r2SCAN predicts that Ge_Si substitutional impurity at the TiSi(010)∥Si(110) interface (1.59·10¹⁴ at./cm²) (remark: the contact is strongly strained; an idealized interface; this method failed its lab check) has a dopant segregation energy (interface minus Si bulk) of -0.09 eV, a segregation energy from bulk TiSi of -0.49 eV and a transfer energy from bulk Si to bulk TiSi of 0.39 eV.
r2SCAN predicts that substitutional Mo on the Co site at the CoSi<sub>2</sub>(110)/Si(110) interface (0.8·10¹⁴ at./cm²) (remark: another sort of site lies lower; the contact is strongly strained; an idealized interface; this method failed its lab check) has a segregation energy from bulk CoSi<sub>2</sub> of -0.28 eV.
r2SCAN predicts that Te in place of Si at the interface of C54-TiSi2(010) on Si(001) (1.35×10¹⁴ per cm²) (remark: a nearly equal site gives another shift; the contact is strongly strained; an idealized interface; this method failed its lab check) has a dopant segregation energy (interface minus Si bulk) of -2.01 eV, a segregation energy E<sub>seg</sub> referenced to C54-TiSi<sub>2</sub> bulk (negative = favors interface) of -0.66 eV and a difference in impurity formation energy, bulk C54-TiSi<sub>2</sub> minus bulk Si of -1.35 eV.
HSE06 predicts that F as an interstitial at the interface of TiGe2(010) on Ge(001) (1.24×10¹⁴ per cm²) (remark: another sort of site lies lower; the contact is strongly strained; an idealized interface; the same calculation in r2SCAN failed its lab check) has a dopant segregation energy (interface minus Ge bulk) of -1.61 eV, a segregation energy from bulk TiGe<sub>2</sub> of -1.59 eV and a transfer energy from bulk Ge to bulk TiGe<sub>2</sub> of -0.02 eV.
r2SCAN gives Sb impurity on a mixed (Ge,Si) site at the interface between PtSi(110) and Si<sub>0.5</sub>Ge<sub>0.5</sub>(111) (1.25·10¹⁴ at./cm²) (remark: the reference site may not be converged; a lone dopant may differ; an idealized interface; this method failed its lab check) a segregation energy from bulk Si<sub>0.5</sub>Ge<sub>0.5</sub> of -1.07 eV, a segregation energy from bulk PtSi of -1.75 eV and an energy change on moving the impurity from the interior of Si<sub>0.5</sub>Ge<sub>0.5</sub> to the interior of PtSi of 0.68 eV.
r2SCAN predicts that F_i at the In<sub>0.25</sub>Ga<sub>0.75</sub>As/GaAs(001) heterointerface (0.78·10¹⁴ at./cm²) has a segregation energy from bulk GaAs of -0.18 eV and a segregation energy from bulk In<sub>0.25</sub>Ga<sub>0.75</sub>As of 0.01 eV.
r2SCAN predicts that Er substituting for Co at the sevenfold-coordinated CoSi<sub>2</sub>(001)/Si(001) interface (0.84·10¹⁴ at./cm²) (remark: another sort of site lies lower; the contact is strongly strained; an idealized interface; this method failed its lab check) has a segregation energy from bulk CoSi<sub>2</sub> of -4.50 eV.
r2SCAN gives substitutional Ge on the Ga or In site at the In<sub>0.5</sub>Ga<sub>0.5</sub>P/GaAs(001) heterointerface (1.56·10¹⁴ at./cm²) a segregation energy from bulk GaAs of -0.05 eV, a segregation energy from bulk In<sub>0.5</sub>Ga<sub>0.5</sub>P of -0.10 eV and an energy change on moving the impurity from the interior of GaAs to the interior of In<sub>0.5</sub>Ga<sub>0.5</sub>P of 0.05 eV.
r2SCAN gives Sn_Ge or Sn_Si at the Si<sub>0.75</sub>Ge<sub>0.25</sub>/Si(110) interface (0.6·10¹⁴ at./cm²) (remark: the alloy is an ordered stand-in) a dopant segregation energy (interface minus Si bulk) of -0.02 eV, a segregation energy from bulk Si<sub>0.75</sub>Ge<sub>0.25</sub> of -0.02 eV and a band line-up shift (Si<sub>0.75</sub>Ge<sub>0.25</sub> minus Si) of 0.00 eV.
r2SCAN predicts that substitutional P on the Sb site at the InAs/GaSb(001) interface (1.33·10¹⁴ at./cm²) has a segregation energy from bulk GaSb of -0.12 eV and a shift in band alignment of InAs with respect to GaSb of 0.02 eV.
r2SCAN predicts that P_Si substitutional impurity at the TiSi(010)∥Si(110) interface (1.59·10¹⁴ at./cm²) (remark: the contact is strongly strained; an idealized interface; this method failed its lab check) has a dopant segregation energy (interface minus Si bulk) of -1.07 eV, a segregation energy from bulk TiSi of -0.12 eV and a transfer energy from bulk Si to bulk TiSi of -0.94 eV.
HSE06 predicts that oxygen on an interstitial interface site of a WSi<sub>2</sub>(110) film on Si(001) (1.12·10¹⁴ at./cm²) (remark: another sort of site lies lower; an idealized interface; the same calculation in r2SCAN failed its lab check) has a dopant segregation energy (interface minus Si bulk) of -0.67 eV, a segregation energy from bulk WSi<sub>2</sub> of -4.48 eV, a transfer energy from bulk Si to bulk WSi<sub>2</sub> of 3.81 eV and a Δφ<sub>Bn</sub>, doped minus clean interface of 0.03 eV.
r2SCAN predicts that Pt in place of Ni at the interface of NiSi0.5Ge0.5(10-1) on Si0.5Ge0.5(111) (0.94×10¹⁴ per cm²) (remark: an idealized interface; this method failed its lab check) has a segregation energy from bulk NiSi<sub>0.5</sub>Ge<sub>0.5</sub> of -0.25 eV and a Δφ<sub>Bn</sub>, doped minus clean interface of -0.01 eV.
r2SCAN gives gallium substituted for germanium or silicon at the interface of Ge grown on Si(111) (1.95·10¹⁴ at./cm²) a dopant segregation energy (interface minus Si bulk) of -0.49 eV, a dopant segregation energy (interface minus Ge bulk) of 0.08 eV and an impurity energy in bulk germanium relative to bulk silicon of -0.56 eV.
r2SCAN gives an interfacial Sn impurity occupying the Al, Ga or In site in the In<sub>0.5</sub>Al<sub>0.5</sub>P-on-In<sub>0.5</sub>Ga<sub>0.5</sub>P(001) heterostructure (0.78·10¹⁴ at./cm²) a segregation energy from bulk In<sub>0.5</sub>Ga<sub>0.5</sub>P of 0.03 eV and a segregation energy from bulk In<sub>0.5</sub>Al<sub>0.5</sub>P of -0.07 eV.
r2SCAN gives Fe as an interstitial at the interface of SiO2 on Si(110), graded model (1.59×10¹⁴ per cm²) (remark: an idealized interface; this method failed its lab check) a dopant segregation energy (interface minus Si bulk) of 0.02 eV and an upward shift of the SiO<sub>2</sub> band edges relative to silicon caused by the dopant of 0.00 eV.
r2SCAN gives oxygen on an interstitial interface site of a NiGe(101) film on Ge(111) (0.9·10¹⁴ at./cm²) (remark: another sort of site lies lower; an idealized interface; this method failed its lab check) a dopant segregation energy (interface minus Ge bulk) of -0.85 eV and a segregation energy from bulk NiGe of -1.91 eV.
r2SCAN predicts that B_Ge or B_Si at the Si<sub>0.5</sub>Ge<sub>0.5</sub>/Si(001) interface (1.69·10¹⁴ at./cm²) (remark: the alloy is an ordered stand-in) has a dopant segregation energy (interface minus Si bulk) of -0.17 eV, a segregation energy from bulk Si<sub>0.5</sub>Ge<sub>0.5</sub> of 0.05 eV and a transfer energy from bulk Si to bulk Si<sub>0.5</sub>Ge<sub>0.5</sub> of -0.22 eV.
HSE06 gives N_Si substitutional impurity at the TiSi(111)∥Si(001) interface (1.12·10¹⁴ at./cm²) (remark: another sort of site lies lower; the reference site may not be converged; an idealized interface; the same calculation in r2SCAN failed its lab check) a segregation energy from bulk TiSi of -1.61 eV.
r2SCAN predicts that Si in place of Ga or In at the interface of TiN(001) on In0.5Ga0.5As(001) (1.44×10¹⁴ per cm²) (remark: a nearly equal site gives another shift; an idealized interface; this method failed its lab check on Si and Ge) has a segregation energy from bulk In<sub>0.5</sub>Ga<sub>0.5</sub>As of -0.46 eV.
r2SCAN gives B substituting for Si at the NiSi(001)/Si(001) interface (0.56·10¹⁴ at./cm²) (remark: another sort of site lies lower; the contact is strongly strained; an idealized interface; this method failed its lab check) a dopant segregation energy (interface minus Si bulk) of -0.65 eV and a segregation energy from bulk NiSi of -1.28 eV.
HSE06 predicts that N in place of As at the interface of AlAs on GaAs(001) (1.56×10¹⁴ per cm²) has a segregation energy from bulk GaAs of -1.21 eV, a segregation energy from bulk AlAs of -0.02 eV, an energy change on moving the impurity from the interior of GaAs to the interior of AlAs of -1.19 eV and a shift in band alignment of AlAs with respect to GaAs of 0.01 eV.
r2SCAN predicts that S in place of Sb at the interface of InAs on GaSb(001) (1.33×10¹⁴ per cm²) has a segregation energy from bulk GaSb of -0.32 eV.
HSE06 gives Zn substituting for Ga at the Pt(001)/GaAs(001) interface (1.56·10¹⁴ at./cm²) (remark: the reference site may not be converged; an idealized interface; the same calculation in r2SCAN failed its lab check on Si and Ge) a segregation energy from bulk GaAs of -0.62 eV.